Calculated properties

sapphire (aluminum oxide), vacancy–hydrogen defect pair (V$_\text{Al}$–H$_\text{i}$), ground-state configuration in each charge state / DFT-HSE06 (remark: the spin is unsure; not checked against measurements) / Ω$_{rel}$ at q = 0: 3.6 Å³